In6Se5S in Cm, No. 8
functional: r2SCAN+D3(BJ)
V/N: 29 Å3/atom

K2NiF4 in I4/mmm, No. 139
functional: DFT-PBE
remark: not the ground state
lattice constant a: 4.085 Å
unit-cell edge length c: 13.21 Å
crystal density: 3.208 g/cm³
mean nearest-neighbour distance: 2.213 Å
measured: a = 4.012, c = 13.076 Å (K2NiF4 type)

Sr2ZrVO6 in P4/mmm, No. 123
functional: DFT-PBE
V/N: 13 Å3/atom

rocksalt VC in Fm-3m, No. 225, at a pressure of 5 GPa
functional: GFN1-xTB (tight binding)
remark: without LO-TO splitting
maximum zone-center phonon frequency (no LO-TO splitting): 451 cm⁻¹

famatinite (Cu3SbS4), under biaxial strain of +1.5% in the (100) plane
functional: DFT (LDA)
density of electronic states g(E) within roughly 0.2 eV on either side of the Fermi level: 0.278 states/eV per atom
energy relative to the unstrained structure: 2.300 meV per atom
⟨σ∥⟩ (tension positive): 1.298 GPa

rocksalt ZnTe
functional: DFT-PBEsol
bulk modulus K: 64 GPa
measured: ZnTe (zincblende, F-43m): bulk modulus = 51 GPa

ordered MoSe1.5Te0.5 in P3m1, No. 156, uniaxial strain ε = -1.5% along [11-20]
functional: PBE+D3(BJ)
lowest ω_opt(Γ) (< 0 if imaginary): 30.37 cm⁻¹

HfZrNb2N4 in P2/m, on the lattice of HfTiNb2N4
functional: DFT-PBEsol
mean nearest-neighbour distance: 2.176 Å
average distance from the Zr site to its 6 nearest neighbors: 2.201 Å